Relaxed structures from a DFT study of Nb on Hf's site near the interface of monoclinic HfO2(001) on amorphous SiO2

They can include metastable forms and reference structures, such as a clean host or a free molecule. Learned potentials proposed many of the starting structures, and made any amorphous part.

A periodic cell (Hf49NbO178Si39, charge -1, net moment 2 μB), relaxed in r2SCAN:
267
Lattice="11.4649 0 0 0.1224 11.5557 0 0 0 26.6217" pbc="T T T"
O 0.522 4.069 0.031
O 10.489 1.82 0.098
O 1.104 6.76 0.149
O 2.86 8.68 0.07
O 7.897 8.804 0.096
O 3.441 11.312 0.085
O 6.172 4.155 0.285
O 2.762 2.281 0.485
O 9.641 5.293 0.506
O 0.555 9.326 0.504
O 7.438 0.234 0.633
Hf 5.654 11.386 0.716
O 5.269 7.038 0.909
Nb 3.272 6.754 1.033
Hf 9.959 9.005 0.969
Hf 0.781 2.233 1.213
Hf 7.767 4.48 1.236
Hf 9.11 0.778 1.394
Hf 4.737 3.197 1.381
Hf 2.399 10.085 1.547
Hf 0.137 5.581 1.551
Hf 6.742 7.922 1.633
O 1.186 0.318 1.771
O 8.309 2.675 1.804
O 3.586 4.787 1.773
O 5.863 9.722 1.899
O 10.618 7.348 1.978
O 5.495 1.439 2.374
O 7.745 6.157 2.447
O 10.122 10.689 2.385
O 0.912 3.774 2.531
O 3.275 8.429 2.628
O 10.812 1.752 2.735
O 8.608 8.669 2.718
O 3.875 10.987 2.749
O 6.303 4.016 2.819
O 1.69 6.297 2.771
O 10.33 5.116 3.215
O 8.152 0.559 3.293
O 3.544 2.812 3.25
O 1.213 9.738 3.267
O 5.932 7.596 3.548
Hf 0.208 0.002 3.639
Hf 2.661 4.611 3.643
Hf 7.14 2.287 3.68
Hf 9.487 6.976 3.684
Hf 4.844 9.342 3.735
Hf 3.982 1.033 4.026
Hf 10.868 3.36 4.135
Hf 1.787 7.941 4.119
Hf 8.664 10.289 4.078
Hf 6.318 5.692 4.159
O 1.937 0.768 4.411
O 8.859 3.042 4.496
O 4.337 5.37 4.494
O 11.225 7.561 4.544
O 6.661 10.055 4.458
O 5.872 1.305 5.045
O 10.545 10.544 5.04
O 1.314 3.626 5.092
O 8.223 5.922 5.108
O 3.663 8.229 5.181
O 11.146 1.464 5.332
O 4.37 10.711 5.345
O 6.604 3.767 5.386
O 2.062 6.081 5.398
O 8.946 8.381 5.371
O 3.599 2.023 5.922
O 1.368 8.974 5.914
O 8.285 11.288 5.938
O 10.502 4.383 5.953
O 5.963 6.565 6.073
Hf 1.593 1.733 6.266
Hf 8.484 4.051 6.328
Hf 10.854 8.614 6.318
Hf 6.287 10.957 6.286
Hf 3.928 6.349 6.365
Hf 9.909 0.409 6.692
Hf 5.32 2.741 6.708
Hf 3.114 9.643 6.736
Hf 0.785 5.056 6.757
Hf 7.704 7.337 6.773
O 2.139 11.437 7.04
O 8.972 2.231 7.125
O 4.362 4.519 7.14
O 6.711 9.11 7.094
O 11.317 6.849 7.22
O 10.885 10.271 7.637
O 6.218 1.044 7.662
O 1.658 3.35 7.707
O 8.581 5.647 7.767
O 4.009 7.947 7.779
O 0.104 1.288 7.944
O 4.785 10.515 7.931
O 7.021 3.624 7.993
O 2.446 5.915 8.034
O 9.355 8.189 8.027
O 8.837 0.08 8.523
O 2.007 9.29 8.505
O 4.287 2.425 8.552
O 11.157 4.701 8.616
O 6.677 7.03 8.694
Hf 7.916 1.868 8.891
Hf 5.672 8.798 8.933
Hf 1.091 11.107 8.861
Hf 3.322 4.201 8.962
Hf 10.237 6.507 9.049
Hf 4.711 0.589 9.277
Hf 9.386 9.826 9.339
Hf 0.166 2.889 9.356
Hf 7.106 5.198 9.422
Hf 2.5 7.548 9.441
O 2.712 0.239 9.667
O 7.398 9.534 9.717
O 9.641 2.435 9.867
O 5.098 4.888 9.857
O 0.531 7.101 9.909
O 11.263 10.114 10.198
O 6.597 0.828 10.252
O 2.025 3.162 10.3
O 8.965 5.377 10.404
O 4.432 7.722 10.399
O 0.462 0.981 10.537
O 7.334 3.285 10.533
O 5.14 10.22 10.51
O 2.828 5.59 10.631
O 9.69 7.91 10.725
O 4.323 1.602 11.077
O 2.113 8.84 11.103
O 8.971 10.947 11.134
O 11.256 3.865 11.257
Hf 2.316 1.196 11.517
O 6.715 6.105 11.529
Hf 9.218 3.622 11.581
Hf 4.712 5.914 11.62
Hf 7.063 10.449 11.592
Hf 0.117 8.249 11.694
Hf 6.136 2.185 11.786
Hf 10.753 11.527 11.818
Hf 3.854 9.459 11.894
Hf 1.558 4.58 12.021
Hf 8.42 7.018 12.358
O 7.531 8.747 12.364
O 3.032 11.138 12.363
O 5.008 3.838 12.487
O 1.463 6.875 12.559
O 11.01 9.831 12.707
O 9.643 1.645 12.796
O 2.536 2.876 12.841
O 7.21 0.657 12.878
O 7.61 3.065 13.048
O 4.003 7.722 13.017
O 0.698 0.657 13.135
O 9.362 4.925 13.093
O 5.466 10.488 13.084
O 10.489 7.066 13.167
O 3.29 5.393 13.267
Si 3.995 3.079 13.534
O 4.773 1.575 13.615
Si 8.252 1.696 13.641
Si 2.711 6.882 13.584
O 0.49 4.778 13.659
Si 10.598 5.58 13.931
Si 5.029 0.024 14.236
O 8.078 6.924 14.349
O 1.594 9.817 14.26
Si 0.831 11.287 14.449
O 3.872 3.506 15.045
O 10.784 11.042 15.042
O 2.275 7.392 15.066
O 3.932 10.993 15.085
O 8.199 1.666 15.268
O 6.134 0.227 15.389
O 10.413 5.394 15.536
Si 1.582 8.788 15.526
O 8.928 9.142 15.522
O 1.529 0.409 15.698
Si 8.22 7.678 15.746
O 11.491 8.644 15.925
Si 10.326 9.79 15.977
Si 6.884 1.375 16.224
Si 2.895 11.104 16.301
O 5.99 2.731 16.415
O 6.761 7.844 16.405
Si 4.596 3.576 16.471
O 2.409 9.588 16.687
O 4.771 5.154 16.757
O 9.045 6.939 16.965
Si 10.26 5.882 17.065
O 3.523 2.966 17.502
O 10.208 10.342 17.477
O 3.415 0.309 17.562
O 0.162 6.594 17.563
O 4.562 7.707 17.639
O 7.196 0.781 17.696
Si 6.075 8.311 17.774
Si 4.197 6.144 17.911
O 6.315 9.899 17.852
O 2.618 5.98 18.105
O 10.008 4.721 18.213
Si 3.071 1.685 18.359
O 1.492 1.702 18.669
Si 7.02 11.079 18.706
Si 1.21 6.385 18.766
Si 10.055 10.591 19.051
O 4.969 5.656 19.242
O 6.633 7.697 19.184
O 10.727 0.384 19.434
O 8.458 10.686 19.366
O 1.367 7.741 19.612
O 3.966 1.735 19.684
Si 10.703 4.405 19.678
O 0.647 5.208 19.721
Si 0.375 1.481 19.828
O 10.758 9.383 19.877
O 5.927 11.376 19.856
O 11.013 2.852 19.953
Si 6.124 6.43 20.057
O 7.374 5.457 20.313
O 1.814 10.163 20.431
Si 0.739 8.938 20.473
Si 4.815 0.795 20.679
O 9.786 4.871 20.928
O 1.177 1.034 21.184
O 5.85 1.723 21.482
O 5.441 6.812 21.484
O 3.671 0.012 21.555
Si 8.316 5.026 21.555
Si 2.185 11.268 21.578
O 5.198 4.186 21.977
O 0.552 8.499 22.022
O 7.737 3.608 22.147
Si 6.237 3.003 22.373
Si 5.011 5.687 22.578
O 8.287 6.213 22.679
O 1.685 10.637 23.003
O 3.533 5.836 23.139
Si 0.722 9.351 23.391
O 6.009 5.794 23.844
O 6.058 2.445 23.887
O 10.737 9.813 23.908
Si 7.379 6.603 23.99
O 7.065 8.159 24.246
O 10.096 0.69 24.323
O 1.704 4.63 24.336
O 11.208 2.967 24.403
O 8.245 10.392 24.485
O 3.531 1.398 24.574
Si 3.206 5.156 24.596
O 1.318 8.437 24.573
O 10.705 5.493 24.735
Si 9.772 10.752 24.789
Si 4.806 2.401 24.897
O 4.143 3.858 24.897
Si 0.322 4.341 25.044
Si 11.076 1.591 25.196
O 8.139 6.019 25.296
Si 7.235 9.402 25.298
O 1.113 1.036 25.631
O 5.914 10.2 25.721
O 3.418 6.163 25.764
Si 9.685 6.213 25.761
Si 2.746 1.071 25.962
O 10.109 7.732 25.974
Si 1.367 8.253 26.177
O 5.218 1.814 26.366
O 9.942 10.748 26.403

A periodic cell (Hf49NbO178Si39, charge -2, net moment 1 μB), relaxed in r2SCAN:
267
Lattice="11.4649 0 0 0.1224 11.5557 0 0 0 26.6217" pbc="T T T"
O 0.518 4.075 0.035
O 10.491 1.82 0.1
O 1.102 6.765 0.148
O 2.855 8.689 0.071
O 7.894 8.807 0.095
O 3.443 11.319 0.086
O 6.173 4.166 0.281
O 2.755 2.289 0.48
O 9.636 5.3 0.503
O 0.55 9.332 0.509
O 7.438 0.235 0.636
Hf 5.651 11.395 0.731
O 5.267 7.047 0.903
Nb 3.269 6.763 1.036
Hf 9.954 9.013 0.978
Hf 0.779 2.24 1.223
Hf 7.765 4.486 1.242
Hf 9.107 0.785 1.405
Hf 4.739 3.209 1.389
Hf 0.135 5.589 1.56
Hf 6.737 7.928 1.64
Hf 2.398 10.093 1.556
O 1.187 0.327 1.771
O 8.309 2.681 1.8
O 3.583 4.794 1.77
O 5.86 9.729 1.897
O 10.611 7.353 1.974
O 5.495 1.443 2.37
O 7.742 6.164 2.446
O 10.12 10.694 2.383
O 0.91 3.781 2.533
O 3.273 8.436 2.629
O 10.809 1.758 2.738
O 8.605 8.677 2.719
O 3.877 10.996 2.748
O 6.3 4.021 2.814
O 1.69 6.305 2.768
O 10.331 5.127 3.217
O 8.155 0.569 3.299
O 3.548 2.823 3.251
O 1.213 9.75 3.269
O 5.932 7.606 3.548
Hf 0.204 0.012 3.652
Hf 7.139 2.297 3.69
Hf 2.659 4.621 3.652
Hf 9.483 6.986 3.695
Hf 4.843 9.352 3.745
Hf 3.979 1.043 4.038
Hf 10.867 3.367 4.149
Hf 1.786 7.95 4.129
Hf 8.661 10.296 4.092
Hf 6.319 5.698 4.168
O 1.934 0.78 4.409
O 8.858 3.054 4.491
O 4.335 5.386 4.483
O 11.223 7.576 4.539
O 6.657 10.071 4.454
O 5.873 1.315 5.044
O 10.544 10.559 5.042
O 1.317 3.638 5.089
O 8.225 5.934 5.106
O 3.664 8.243 5.181
O 11.145 1.477 5.335
O 4.367 10.724 5.344
O 6.602 3.777 5.373
O 2.063 6.094 5.391
O 8.946 8.395 5.368
O 3.599 2.025 5.922
O 1.366 8.982 5.915
O 8.284 11.282 5.95
O 10.501 4.383 5.961
O 5.961 6.569 6.069
Hf 1.592 1.742 6.279
Hf 8.477 4.046 6.344
Hf 10.85 8.627 6.329
Hf 6.281 10.968 6.3
Hf 3.926 6.359 6.372
Hf 9.899 0.431 6.715
Hf 5.325 2.751 6.719
Hf 3.114 9.654 6.748
Hf 0.781 5.072 6.767
Hf 7.7 7.348 6.784
O 2.135 11.445 7.037
O 8.949 2.228 7.115
O 4.349 4.523 7.119
O 6.705 9.121 7.084
O 11.314 6.863 7.21
O 10.882 10.277 7.643
O 6.212 1.048 7.663
O 1.655 3.36 7.701
O 8.585 5.65 7.763
O 4.007 7.954 7.775
O 0.107 1.297 7.946
O 4.78 10.519 7.932
O 7.008 3.631 7.973
O 2.444 5.928 8.025
O 9.353 8.197 8.025
O 4.285 2.442 8.547
O 2.007 9.299 8.508
O 8.856 0.103 8.552
O 11.184 4.734 8.62
O 6.678 7.057 8.675
Hf 7.899 1.878 8.945
Hf 5.67 8.809 8.94
Hf 1.086 11.118 8.871
Hf 3.324 4.214 8.965
Hf 10.229 6.515 9.065
Hf 4.715 0.605 9.287
Hf 0.174 2.911 9.365
Hf 7.117 5.211 9.419
Hf 2.498 7.553 9.449
Hf 9.392 9.833 9.353
O 2.709 0.24 9.663
O 7.403 9.542 9.71
O 9.646 2.543 9.775
O 5.071 4.951 9.816
O 0.528 7.118 9.908
O 6.59 0.783 10.243
O 11.275 10.119 10.209
O 2.051 3.161 10.298
O 8.964 5.429 10.421
O 4.424 7.735 10.395
O 0.455 0.992 10.544
O 7.233 3.401 10.5
O 5.144 10.215 10.517
O 2.803 5.599 10.633
O 9.697 7.934 10.723
O 4.343 1.588 11.078
O 2.113 8.834 11.111
O 8.987 10.932 11.149
O 11.265 3.83 11.263
Hf 2.34 1.195 11.511
O 6.698 6.119 11.513
Hf 9.16 3.53 11.564
Hf 4.709 5.898 11.612
Hf 7.074 10.435 11.606
Hf 0.12 8.245 11.702
Hf 6.216 2.166 11.789
Hf 10.763 11.526 11.839
Hf 3.862 9.449 11.896
Hf 1.549 4.557 12.022
Hf 8.43 6.977 12.319
O 7.54 8.721 12.348
O 3.036 11.129 12.357
O 5.032 3.846 12.465
O 1.454 6.877 12.579
O 11.029 9.828 12.727
O 2.559 2.863 12.841
O 7.245 0.594 12.934
O 9.677 1.622 12.856
O 4.005 7.709 13.018
O 7.591 3.043 13.135
O 9.334 4.9 13.066
O 5.469 10.464 13.1
O 0.716 0.649 13.152
O 10.48 7.041 13.157
O 3.285 5.38 13.267
Si 4.033 3.07 13.503
O 4.808 1.567 13.608
Si 2.714 6.869 13.584
Si 8.267 1.664 13.667
O 0.479 4.758 13.66
Si 10.57 5.54 13.901
Si 5.05 0.023 14.233
O 8.063 6.897 14.33
O 1.61 9.81 14.274
Si 0.84 11.277 14.459
O 3.915 3.497 15.021
O 2.295 7.38 15.076
O 3.936 11.012 15.08
O 10.797 11.026 15.062
O 8.223 1.629 15.304
O 6.128 0.219 15.419
O 10.387 5.357 15.516
Si 1.604 8.775 15.532
O 8.948 9.109 15.494
O 1.528 0.395 15.721
Si 8.22 7.654 15.715
O 11.514 8.633 15.945
Si 10.334 9.762 15.973
Si 6.896 1.364 16.237
Si 2.907 11.096 16.299
O 6.011 2.728 16.437
O 6.767 7.847 16.392
Si 4.614 3.566 16.453
O 2.437 9.575 16.691
O 4.774 5.145 16.755
O 9.036 6.917 16.949
Si 10.244 5.853 17.037
O 3.529 2.955 17.479
O 0.151 6.556 17.542
O 10.173 10.293 17.48
O 3.417 0.295 17.573
O 4.57 7.696 17.636
O 7.196 0.775 17.719
Si 6.084 8.299 17.764
Si 4.195 6.134 17.902
O 6.321 9.886 17.866
O 2.614 5.979 18.101
O 9.993 4.7 18.202
Si 3.076 1.683 18.345
O 1.496 1.714 18.66
Si 1.196 6.367 18.747
Si 7.018 11.072 18.717
Si 10.045 10.576 19.047
O 4.958 5.646 19.241
O 6.64 7.676 19.173
O 10.733 0.371 19.395
O 8.454 10.683 19.388
O 1.336 7.722 19.601
O 3.966 1.741 19.677
Si 10.691 4.389 19.663
O 0.639 5.186 19.705
Si 0.371 1.472 19.805
O 10.997 2.836 19.945
O 10.748 9.383 19.895
O 5.919 11.367 19.864
Si 6.119 6.417 20.048
O 7.363 5.438 20.308
O 1.816 10.141 20.426
Si 0.732 8.924 20.472
Si 4.809 0.796 20.673
O 9.779 4.861 20.917
O 1.164 1.017 21.164
O 3.66 0.013 21.546
O 5.844 1.724 21.479
Si 8.311 5.02 21.55
O 5.439 6.808 21.475
Si 2.178 11.257 21.565
O 5.196 4.186 21.98
O 0.554 8.487 22.024
O 7.734 3.604 22.15
Si 6.232 3.001 22.374
Si 5.009 5.689 22.576
O 8.282 6.216 22.664
O 1.679 10.633 22.993
O 3.53 5.84 23.135
Si 0.717 9.349 23.39
O 6.01 5.803 23.838
O 6.056 2.44 23.887
O 10.73 9.818 23.894
Si 7.381 6.612 23.981
O 7.064 8.168 24.241
O 10.095 0.694 24.322
O 1.704 4.627 24.337
O 11.205 2.97 24.409
O 8.242 10.396 24.482
O 3.529 1.403 24.576
Si 3.204 5.16 24.596
O 1.312 8.444 24.577
O 10.709 5.499 24.734
Si 9.77 10.754 24.788
Si 4.804 2.405 24.901
O 4.148 3.864 24.881
Si 0.321 4.344 25.05
Si 11.077 1.592 25.2
O 8.146 6.025 25.279
Si 7.231 9.41 25.302
O 1.114 1.03 25.62
O 5.912 10.211 25.721
O 3.417 6.167 25.761
Si 9.687 6.222 25.76
Si 2.743 1.075 25.964
O 10.108 7.741 25.969
Si 1.362 8.26 26.184
O 5.217 1.825 26.368
O 9.943 10.748 26.398

A periodic cell (Hf49NbO178Si39, charge -1, net moment 2 μB), relaxed in r2SCAN:
267
Lattice="11.4649 0 0 0.1224 11.5557 0 0 0 26.6217" pbc="T T T"
O 0.501 4.002 -0.001
O 0.996 6.59 0.042
O 3.415 11.233 0.043
O 10.433 1.8 0.052
O 7.961 8.982 0.187
O 5.709 4.321 0.281
O 3.034 8.372 0.263
Nb 4.393 6.173 0.43
O 0.697 9.167 0.444
O 2.736 2.224 0.482
O 6.36 6.639 0.532
O 7.397 0.253 0.589
O 9.538 5.275 0.57
Hf 5.626 11.356 0.645
Hf 10.081 9 0.926
Hf 7.491 4.697 1.148
Hf 0.715 2.196 1.194
Hf 9.03 0.864 1.38
Hf 4.548 3.085 1.412
Hf 0.143 5.58 1.552
Hf 2.401 9.96 1.551
O 1.161 0.286 1.745
O 8.123 2.799 1.68
O 3.545 4.882 1.749
Hf 6.914 8.041 1.758
O 5.753 9.671 1.817
O 10.615 7.337 1.993
O 5.426 1.437 2.359
O 10.046 10.729 2.353
O 0.896 3.736 2.509
O 7.787 6.123 2.615
O 10.747 1.759 2.702
O 8.631 8.658 2.744
O 3.842 10.993 2.748
O 6.185 4.09 2.777
O 3.193 8.49 2.775
O 1.538 6.256 2.905
O 3.457 2.831 3.232
O 1.093 9.703 3.208
O 8.098 0.625 3.263
O 10.354 5.124 3.275
O 5.815 7.549 3.438
Hf 7.102 2.369 3.622
Hf 0.312 11.541 3.592
Hf 2.586 4.671 3.674
Hf 9.509 6.941 3.726
Hf 4.772 9.34 3.736
Hf 3.947 1.035 4.021
Hf 10.847 3.36 4.128
Hf 1.757 7.933 4.142
Hf 8.654 10.341 4.064
Hf 6.303 5.695 4.203
O 1.903 0.758 4.407
O 6.648 10.039 4.414
O 8.822 3.074 4.468
O 4.296 5.387 4.498
O 11.205 7.572 4.594
O 5.847 1.341 5.01
O 10.52 10.566 5.027
O 1.291 3.652 5.092
O 8.219 5.939 5.182
O 3.665 8.234 5.242
O 11.123 1.481 5.323
O 4.353 10.73 5.34
O 6.577 3.798 5.363
O 2.051 6.095 5.447
O 8.928 8.406 5.392
O 3.571 2.043 5.904
O 1.349 9.017 5.913
O 8.262 11.321 5.904
O 10.484 4.367 5.976
O 5.947 6.615 6.066
Hf 1.567 1.737 6.26
Hf 8.47 4.064 6.332
Hf 10.836 8.628 6.334
Hf 6.273 10.962 6.26
Hf 3.914 6.364 6.388
Hf 9.895 0.424 6.682
Hf 5.3 2.743 6.691
Hf 0.761 5.061 6.777
Hf 7.706 7.352 6.795
Hf 3.1 9.651 6.754
O 2.134 11.456 7.05
O 8.952 2.234 7.114
O 4.364 4.528 7.147
O 6.706 9.134 7.098
O 11.307 6.862 7.243
O 6.201 1.046 7.639
O 10.869 10.291 7.64
O 1.643 3.353 7.708
O 8.575 5.647 7.799
O 3.994 7.954 7.813
O 0.084 1.296 7.942
O 4.773 10.52 7.929
O 7.006 3.63 7.983
O 9.347 8.197 8.047
O 2.44 5.915 8.057
O 8.811 0.082 8.509
O 4.272 2.422 8.536
O 1.986 9.293 8.514
O 11.152 4.71 8.636
O 6.662 7.036 8.7
Hf 7.904 1.875 8.882
Hf 5.664 8.809 8.937
Hf 1.08 11.117 8.864
Hf 3.32 4.203 8.967
Hf 10.233 6.516 9.07
Hf 4.703 0.593 9.269
Hf 9.38 9.843 9.344
Hf 0.161 2.893 9.36
Hf 7.102 5.202 9.429
Hf 2.498 7.551 9.458
O 2.705 0.237 9.671
O 7.396 9.53 9.727
O 9.631 2.443 9.858
O 5.094 4.888 9.864
O 0.531 7.098 9.933
O 6.59 0.831 10.24
O 11.257 10.121 10.204
O 2.023 3.165 10.302
O 8.96 5.386 10.429
O 4.432 7.728 10.415
O 0.457 0.986 10.543
O 7.329 3.289 10.529
O 5.137 10.224 10.514
O 2.828 5.592 10.646
O 9.692 7.91 10.742
O 4.318 1.61 11.069
O 2.111 8.841 11.119
O 8.969 10.954 11.136
O 11.255 3.86 11.265
Hf 2.317 1.193 11.518
O 6.714 6.107 11.537
Hf 9.217 3.621 11.583
Hf 4.712 5.913 11.63
Hf 7.065 10.441 11.597
Hf 0.121 8.243 11.715
Hf 6.134 2.182 11.781
Hf 10.756 11.522 11.827
Hf 3.857 9.455 11.903
Hf 1.56 4.576 12.028
Hf 8.429 7.013 12.358
O 7.541 8.745 12.374
O 3.039 11.14 12.367
O 5.01 3.832 12.497
O 1.473 6.876 12.585
O 11.006 9.828 12.723
O 9.644 1.639 12.796
O 2.538 2.87 12.842
O 7.209 0.654 12.875
O 7.609 3.06 13.042
O 4.015 7.712 13.023
O 0.697 0.645 13.149
O 9.367 4.907 13.109
O 5.472 10.477 13.09
O 10.499 7.048 13.171
O 3.298 5.382 13.283
Si 3.996 3.067 13.537
O 4.778 1.564 13.607
Si 8.252 1.693 13.637
Si 2.727 6.874 13.6
O 0.497 4.767 13.668
Si 10.603 5.564 13.944
Si 5.04 0.018 14.238
O 1.61 9.81 14.271
O 8.119 6.92 14.357
Si 0.845 11.279 14.466
O 3.862 3.461 15.057
O 2.314 7.388 15.087
O 3.948 10.986 15.092
O 10.811 11.023 15.086
O 8.208 1.664 15.264
O 6.145 0.225 15.391
Si 1.613 8.781 15.538
O 10.428 5.371 15.552
O 8.96 9.131 15.573
O 1.552 0.411 15.704
Si 8.255 7.661 15.76
O 11.523 8.612 15.931
Si 10.368 9.764 16.019
Si 6.898 1.37 16.226
Si 2.916 11.107 16.311
O 6.004 2.726 16.422
O 6.782 7.826 16.386
Si 4.606 3.567 16.471
O 4.766 5.156 16.712
O 2.428 9.592 16.699
O 9.065 6.91 16.984
Si 10.284 5.855 17.084
O 3.555 2.972 17.535
O 10.296 10.282 17.535
O 3.445 0.314 17.567
O 0.192 6.562 17.573
O 7.227 0.767 17.693
O 4.601 7.7 17.656
Si 6.122 8.291 17.766
Si 4.231 6.131 17.897
O 6.372 9.876 17.86
O 2.657 5.977 18.134
O 10.042 4.699 18.245
Si 3.119 1.681 18.386
O 1.546 1.694 18.723
Si 7.072 11.064 18.708
Si 1.24 6.374 18.78
O 6.718 7.648 19.145
Si 10.113 10.569 19.1
O 5.048 5.603 19.187
O 8.509 10.681 19.373
O 10.78 0.37 19.465
O 1.383 7.737 19.614
O 4.037 1.72 19.698
Si 10.744 4.389 19.711
O 0.684 5.198 19.743
Si 0.425 1.465 19.876
O 5.98 11.353 19.861
O 11.062 2.838 19.998
Si 6.2 6.38 20.004
O 10.793 9.383 19.979
O 7.429 5.392 20.294
Si 0.792 8.915 20.526
O 1.863 10.142 20.463
Si 4.872 0.766 20.691
O 9.83 4.858 20.966
O 1.225 1.006 21.232
O 5.489 6.793 21.41
O 5.909 1.672 21.522
Si 8.346 4.987 21.567
Si 2.242 11.238 21.614
O 3.849 11.545 21.567
O 5.291 4.165 21.918
O 0.682 8.44 22.072
O 7.792 3.562 22.176
Si 6.284 2.973 22.381
Si 5.021 5.666 22.475
O 8.23 6.18 22.677
O 3.475 5.718 22.872
O 1.788 10.593 23.045
Si 0.873 9.273 23.458
O 5.902 5.858 23.822
O 6.026 2.486 23.91
Si 7.347 6.541 24.013
O 10.875 9.717 23.961
O 1.577 4.677 24.218
O 10.143 0.619 24.253
Si 3.098 5.128 24.342
O 11.19 2.929 24.368
O 7.136 8.091 24.368
O 8.341 10.322 24.459
O 3.498 1.367 24.574
O 1.531 8.376 24.618
O 4.008 3.851 24.771
O 10.613 5.434 24.754
Si 9.872 10.679 24.767
Si 4.74 2.414 24.879
Si 0.26 4.314 25.031
Si 11.051 1.557 25.163
O 8.089 5.802 25.251
Si 7.318 9.403 25.331
O 3.353 6.283 25.41
O 1.083 1.011 25.632
O 5.957 10.195 25.661
Si 9.6 6.135 25.794
Si 2.706 1.004 25.952
O 9.946 7.676 25.983
Si 1.598 8.015 26.216
O 5.177 1.836 26.35
O 10.055 10.725 26.373
